Calculated properties

Crystal	Symmetry	Case	Theory	Remark	Result
Nb2VS6	P-31m	-	rVV10	-	K0 44 GPa
HfTi2N2	Immm	-	MACE-MPA-0 (machine-learned potential)	-	volume 12.5 Å³ per atom
Y6Zn3Si2Ge	C2/m	-	r²SCAN	-	K0 73 GPa
Y8CP3S4	R-3m	point defect Cl_S (site 1 of 2), 1 in 8	HSE06	-	N(E) within ~0.4 eV of EF 0.260 states/eV per atom
Mn3SiGe	R-3m	-	SCAN+rVV10	doubtful: it includes the strain energy of another functional's geometry	formation energy per atom -0.14 eV/atom
ordered Sn0.5Ge0.5Pb3Se4	Cm	-	r2SCAN+rVV10	-	CBM effective mass 0.24 m₀
Co2Al3	R-3m	-	r²SCAN	-	magnetic moment 0.38 μ_B/atom
AgNi2GaF8(010) surface	Cmmm	10.1 Å film	WC	-	largest local magnetic moment (spin contribution) 1.685 μ_B
Co5IrPd6	P3m1	middle pair	r²SCAN	-	length of lattice vector a 5.357 Å; lattice constant c 12.95 Å; shortest Ir···Ir pair distance d_min 3.627 Å
Au3In3S3TeSe2	Cm	-	HSE06	-	theoretical band gap 0.00 eV
YNi2Sb2(100) surface	P4/nmm	8.7 Å film	OFR2	-	work function φ 4.15 eV
ordered MgHf0.75Zr0.25RhGa	P-43m	-	WC	-	N(E) within ~0.4 eV of EF 0.450 states/eV per atom
GdPt2In	P63/mmc	-	PBEsol+SOC	-	N(E) within ~0.2 eV of EF 0.541 states/eV per atom; largest local magnetic moment (spin contribution) 6.774 μ_B; maximum on-site orbital magnetic moment (absolute value) 0.031 μ_B
ordered LaCsSe0.5S0.5Te	Pm	-	PET-OMAD-S (machine-learned potential)	-	volume 37.1 Å³ per atom
Mg3Hf2TiN6	C2/m	-	HSEsol	-	theoretical band gap 1.72 eV
Na2AuCoO4(010) surface	Amm2	5.4 Å film	HISS	not the ground state	magnetic moment 0.25 μ_B/atom